Simulation summary

formula; symmetry; case; functional; remark; electron effective mass [mₑ]
Cd₃HgCl₅Br₃; Cm, #8; 2D form, 2 layers; PBE+D3(BJ); -; 0.56
BaSrZrO₄; Cmcm, #63; -; r2SCAN; doubtful; 0.55
Ga₃Al₅Sb₂As₆; Cm, #8; -; TPSS; -; 0.09
In₂Ga₂SSe₃; Cm, #8; -; PBE+rVV10L; -; 0.11
Na₆AsPSe₈; P4̄, #81; -; PBE; -; 0.49
GeBi2Te4; R3m; -; LDA; doubtful; 0.12
Na4O12I3Br; R3; -; r2SCAN; doubtful; 2.15
ordered As₂S₁.₅Se₁.₅; Cm, #8; -; PBEsol+D3(BJ); -; 0.26